We ran r2SCAN with semicore states on a Zn atom (bonded to 4 O at 1.90 to 2.05 Å) in a-InGaZnO4 (low density, 5.24 g/cc) (defect-free, quenched sample 1) (remark: such values missed their lab check; a learned potential made the glass) and found that its ⁶⁷Zn C_Q is 26.1 MHz.